- MnPd₃Zn₁₂ in P4/mmm, (112) surface plane: PBEsol surface energy 1.32 J/m2
- PtSi3P2 in P1, (-112) surface: r2SCAN surface energy 1.28 J/m2